Calculated properties

potassium metatitanate (No. 63), calculated at 300 K by r2SCAN → 50% quantile of the κL-weighted phonon frequency distribution 268 cm⁻¹, 90% quantile of the κL-weighted phonon frequency distribution 509 cm⁻¹